Simulation summary

According to r2SCAN ΔSCF on r2SCAN+rVV10 geometries, a Cl atom (bonded to 2 Al; accepting an H bond from O) of intact adsorbed Al2Cl6 on α-Al2O3 (0001) (hydroxylated, bridging OH: 15.3 nm⁻²) (coverage 0.73 × 10¹⁴ cm⁻²) (remark: not checked against measurements; partly dissociated, with a bond stretched by over 18%) has a XPS chemical shift of Cl 2p3/2 vs. Cl bonded to 2 Al in Al2Cl6(g) of -4.34 eV, a Cl 2p3/2 binding-energy shift excluding final-state relaxation, relative to Cl coordinated to 2 Al in gaseous Al2Cl6 of -3.39 eV and a final-state component ΔE_final of the Cl 2p3/2 shift from Cl bonded to 2 Al in Al2Cl6 gas of -0.95 eV.